Simulation summary

PET-OMat-S (machine-learned potential) gives MnFePt2Ni8 (space group C2/m) a cell volume per atom of 11.9 Å³/atom.
PBEsol predicts that CdHgZn2Te4 (space group P-42m) has a conduction-band effective mass of 0.04 m₀.